Simulation summary

1. ordered Cs2Te0.8S0.2 (I4/m): r²SCAN+rVV10 E_f -1.2 eV atom⁻¹
2. C14H20O3 (P-1): r²SCAN+rVV10 average atomic basin volume of carbon from Bader analysis 8.1 Å^3, average atomic basin volume of hydrogen from Bader analysis 6.8 Å^3, average atomic basin volume of oxygen from Bader analysis 15.1 Å^3
3. DyRh2Si2 (I4/mmm): r2SCAN stiffness coefficient c11 277 GPa, stiffness coefficient c12 137 GPa, stiffness coefficient c13 101 GPa, stiffness coefficient c33 278 GPa, stiffness coefficient c44 98.1 GPa, stiffness coefficient c66 135 GPa
4. NbNiRuZn (I-4m2): r2SCAN average atomic basin volume of niobium from Bader analysis 12.9 Å^3, average atomic basin volume of nickel from Bader analysis 12.9 Å^3, average atomic basin volume of ruthenium from Bader analysis 17.5 Å^3, average atomic basin volume of zinc from Bader analysis 11.8 Å^3